Simulation summary

one-shot HSE06 on r2SCAN+rVV10 orbitals and geometries predicts that a free-standing (211) slab of antipolar orthorhombic (Pbca) Hf0.5Zr0.5O2 with 5 cation layers (indexed with a = 10.0 Å, b = 5.2 Å, c = 5.1 Å, alternating Hf/Zr planes, +3% in-plane biaxial strain, unpassivated) (remark: not checked against measurements) has a bulk energy change from the unstrained monoclinic (P21/c) phase to the parent crystal at the slab's strain of 125.6 meV per cation.